Calculated properties

| compound | symmetry | functional | change in cohesive energy on going from DFT to auxiliary-field QMC [eV per atom] |
|---|---|---|---|
| chalcopyrite MgSnP2 | - | AFQMC on cohesion (against r2SCAN+rVV10) | -0.07 |
| Li2MgCl4 | Imma, no. 74 | AFQMC on cohesion (against r2SCAN+rVV10) | 0.02 |
| B1 magnesium sulfide | - | AFQMC on cohesion (against r2SCAN+rVV10) | -0.13 |
| Mg5P8 | C2/m | AFQMC on cohesion (against r2SCAN) | 0.04 |
| LiBiCl4 | Cmmm, no. 65 | AFQMC on cohesion (against r2SCAN+rVV10) | -0.02 |
| Rb2Ba2O3 | R-3m, no. 166 | AFQMC on cohesion (against r2SCAN) | -0.06 |
| RuSi4P4 | P1, no. 1 | AFQMC on cohesion (against r2SCAN+rVV10) | -0.04 |
| Li2AgSb | F-43m, no. 216 | AFQMC on cohesion (against r2SCAN+rVV10) | -0.01 |
| Sr2CaF6 | Immm | AFQMC on cohesion (against r2SCAN) | -0.09 |
| BaSr2Sb2O8 | R-3m, no. 166 | AFQMC on cohesion (against r2SCAN) | -0.03 |